DFT results

monoclinic HfO2 in P21/c, interstitial C, net spin 0 μB at charge +4 and 1 μB at charge +3, in a metastable form at charge +4 by DD-r2SCAN (remark: one charge is never the lowest (negative U)) => ΔQ in the one-dimensional configuration coordinate diagram (+4/+3) 3.18 amu^½ Å, maximum displacement of any atom between the q = +4 and q = +3 geometries 0.39 Å
zinc-blende Si$_{0.5}$Ge$_{0.5}$, Nb$_{\mathrm{Si}}$, an ordered alloy, net spin 0 μB at charge +1 and 1 μB at charge 0 by HSE06 hybrid DFT => ΔQ in the one-dimensional configuration coordinate diagram (+1/0) 11.12 amu^½ Å, maximum displacement of any atom between the q = +1 and q = 0 geometries 0.89 Å
A-type La$_2$O$_3$, Zn$_{\mathrm{La}}$, net spin 1 μB at charge 0 and 0 μB at charge -1 by r2SCAN meta-GGA (remark: the same atoms are lower as another defect) => ΔQ in the one-dimensional configuration coordinate diagram (0/-1) 2.77 amu^½ Å, maximum displacement of any atom between the q = 0 and q = -1 geometries 0.13 Å
near-interface O vacancy in the nitrided SiO$_2$/4H-SiC system on the polar (0001) and (000-1) faces, 3.9 Å into the amorphous SiO2 from interface 1, the Si face, (0001), of 4H-SiC against nitrided SiO2, at a site bonded to 2 Si by HSE06 hybrid DFT (remark: one site in one model; not converged with the cell's size; this method missed its lab check; includes rebonding) => ΔQ = (Σ m$_i$ ΔR_i²)^½ between charge states +2 and 0 8.9 amu^½ Å
beta-Ga2O3 in C2/m, Te on O's site, on the O site with 3 Ga neighbours at a mean 1.91 Å, net spin 0 μB at charge +4 and 1 μB at charge +3 by DD-r2SCAN (remark: the same atoms are lower as another defect; one charge is never the lowest (negative U); an unsure charge correction) => ΔQ in the one-dimensional configuration coordinate diagram (+4/+3) 5.98 amu^½ Å, maximum displacement of any atom between the q = +4 and q = +3 geometries 0.83 Å
GaP, Au$_{\mathrm{Ga}}$, net spin 2 μB at charge 0 and 1 μB at charge -1 by r2SCAN meta-GGA (remark: the spin is unsure) => ΔQ in the one-dimensional configuration coordinate diagram (0/-1) 2.05 amu^½ Å, maximum displacement of any atom between the q = 0 and q = -1 geometries 0.09 Å
Si, S$_{\mathrm{Si}}$-Ni$_{\mathrm{i}}$ complex, net spin 0 μB at charge 0 and 1 μB at charge -1, in a metastable form at charge 0 by HISS (remark: it has rearranged away from the named sites) => ΔQ in the one-dimensional configuration coordinate diagram (0/-1) 1.50 amu^½ Å, maximum displacement of any atom between the q = 0 and q = -1 geometries 0.11 Å
C in Fd$\bar{3}$m, Hf$_{\mathrm{C}}$, net spin 1 μB at charge +1 and 0 μB at charge 0 by HISS => ΔQ in the one-dimensional configuration coordinate diagram (+1/0) 1.29 amu^½ Å, maximum displacement of any atom between the q = +1 and q = 0 geometries 0.13 Å
Ge, C$_{\mathrm{Ge}}$-V$_{\mathrm{Ge}}$ complex, net spin 2 μB at charge -2 and 1 μB at charge -3 by DD-r2SCAN (remark: the spin is unsure; less sure for a partly filled level; depends on the cell's size) => ΔQ in the one-dimensional configuration coordinate diagram (-2/-3) 1.64 amu^½ Å, maximum displacement of any atom between the q = -2 and q = -3 geometries 0.07 Å
c-In$_2$O$_3$, V$_{\mathrm{O}}$-V$_{\mathrm{O}}$ complex, net spin 1 μB at charge +3 and 0 μB at charge +2, in a metastable form at charge +3 by DD-r2SCAN (remark: one charge is never the lowest (negative U); the pair isn't bound at some charges) => ΔQ in the one-dimensional configuration coordinate diagram (+3/+2) 3.09 amu^½ Å, maximum displacement of any atom between the q = +3 and q = +2 geometries 0.24 Å
α-Al$_2$O$_3$, Ir$_{\mathrm{Al}}$, net spin 3 μB at charge +3 and 2 μB at charge +2 by r2SCAN meta-GGA (remark: one charge would lose its carrier to a band) => ΔQ in the one-dimensional configuration coordinate diagram (+3/+2) 0.91 amu^½ Å, maximum displacement of any atom between the q = +3 and q = +2 geometries 0.08 Å
HfZrO4 in Pc, Ga on Hf's site, net spin 0 μB at charge -1 and 1 μB at charge -2 by DD-r2SCAN (remark: one charge is never the lowest (negative U)) => ΔQ in the one-dimensional configuration coordinate diagram (-1/-2) 3.65 amu^½ Å, maximum displacement of any atom between the q = -1 and q = -2 geometries 0.50 Å
β-N$_4$Si$_3$, V$_{\mathrm{N}}$, on the N site with 3 Si neighbours at a mean 1.74 Å, net spin 1 μB at charge -2 and 0 μB at charge -3 by HSE06 hybrid DFT => ΔQ in the one-dimensional configuration coordinate diagram (-2/-3) 1.67 amu^½ Å, maximum displacement of any atom between the q = -2 and q = -3 geometries 0.15 Å
quartz (O$_2$Si) in P3$_2$21, Ir$_{\mathrm{i}}$, net spin 1 μB at charge 0 and 0 μB at charge -1 by r2SCAN meta-GGA => ΔQ in the one-dimensional configuration coordinate diagram (0/-1) 6.20 amu^½ Å, maximum displacement of any atom between the q = 0 and q = -1 geometries 0.40 Å
4H-CSi, P$_{\mathrm{Si}}$-H$_{\mathrm{i}}$ complex, on the hexagonal site of Si, net spin 1 μB at charge +1 and 0 μB at charge 0, in a metastable form at charge +1 by HSE06 hybrid DFT (remark: one charge is never the lowest (negative U)) => ΔQ in the one-dimensional configuration coordinate diagram (+1/0) 1.32 amu^½ Å, maximum displacement of any atom between the q = +1 and q = 0 geometries 0.29 Å
O-vacancy defect near the interface between Si$_4$O$_5$N$_2$ and Si(001), 0.6 Å into the amorphous Si4O5N2 from interface 1, at a site bonded to 2 Si by HSE06 hybrid DFT (remark: one site in one model; one charge is only metastable; this method missed its lab check; includes rebonding) => ΔQ = (Σ m$_i$ ΔR_i²)^½ between charge states 0 and -1 11.4 amu^½ Å
O vacancy near the interface of Hf$_{0.5}$Zr$_{0.5}$O$_2$/SiO$_2$ on the (001) surface of Si, 1.8 Å into the amorphous Hf0.5Zr0.5O2 from interface 3, the second interface of SiO2 with Hf0.5Zr0.5O2, at a site bonded to 1 Hf + 1 Si by HSE06 hybrid DFT (remark: one site in one model; a metastable level; not converged with the cell's size; a lower structure may be missing; this method missed its lab check; includes rebonding) => ΔQ = (Σ m$_i$ ΔR_i²)^½ between charge states +2 and +1 10.5 amu^½ Å
GaN, Hg$_{\mathrm{Ga}}$, net spin 1 μB at charge 0 and 0 μB at charge -1 by r2SCAN meta-GGA => ΔQ in the one-dimensional configuration coordinate diagram (0/-1) 1.13 amu^½ Å, maximum displacement of any atom between the q = 0 and q = -1 geometries 0.06 Å
GaInO$_4$Zn in P2/m, Hf$_{\mathrm{In}}$-V$_{\mathrm{O}}$ complex, with its cations ordered, on the In site with 6 O neighbours at a mean 2.19 Å and the O site with 3 In + 1 Zn neighbours at a mean 2.12 Å, net spin 1 μB at charge +2 and 0 μB at charge +1, in a metastable form at charge +2 by HSE06 hybrid DFT (remark: one charge is never the lowest (negative U); the pair isn't bound at some charges) => ΔQ in the one-dimensional configuration coordinate diagram (+2/+1) 5.94 amu^½ Å, maximum displacement of any atom between the q = +2 and q = +1 geometries 0.61 Å
interstitially incorporated H close to where the Al$_2$O$_3$ film meets the 4H-SiC(0001) substrate, 2.0 Å into the amorphous Al2O3 from interface 1, the Si face, (0001), of 4H-SiC against Al2O3, bonded to 1 O at charge +1, bonded to 2 Al at charge -1 by HSE06 hybrid DFT (remark: one site in one model; this method missed its lab check; includes rebonding) => ΔQ = (Σ m$_i$ ΔR_i²)^½ between charge states +1 and -1 7.7 amu^½ Å
germanium dangling bond with two O back-bonds and one Ge back-bond near the GeO$_2$/Ge(001) interface (model no. 2), 1.2 Å into the amorphous GeO2 from interface 1 by HSE06 hybrid DFT (remark: one site in one model; a metastable level; this method missed its lab check; includes rebonding) => ΔQ = (Σ m$_i$ ΔR_i²)^½ between charge states +1 and 0 16.5 amu^½ Å
monoclinic O$_2$Zr in P2$_1$/c, Co$_{\mathrm{Zr}}$, net spin 4 μB at charge -1 and 3 μB at charge -2 by HSE06 hybrid DFT => ΔQ in the one-dimensional configuration coordinate diagram (-1/-2) 1.93 amu^½ Å, maximum displacement of any atom between the q = -1 and q = -2 geometries 0.18 Å
oxygen vacancy near the a-SiO$_2$/a-InGaZnO$_4$ interface (model 2), 0.4 Å into the amorphous SiO2 from interface 1, at a site bonded to 2 In + 1 Si by HSE06 hybrid DFT (remark: one site in one model; includes a wider rearrangement of the stack; this method missed its lab check; includes rebonding) => ΔQ = (Σ m$_i$ ΔR_i²)^½ between charge states +2 and 0 15.4 amu^½ Å
Si vacancy near the interface of pseudomorphic Si$_{0.5}$Ge$_{0.5}$ on Si(001), 2.0 Å into the Si from interface 1, at a site bonded to 4 Si by HSE06 hybrid DFT (remark: one site in one model; a nearby site is lower; a lower state of another sort isn't counted; this method missed its lab check; includes rebonding) => ΔQ = (Σ m$_i$ ΔR_i²)^½ between charge states 0 and -2 9.6 amu^½ Å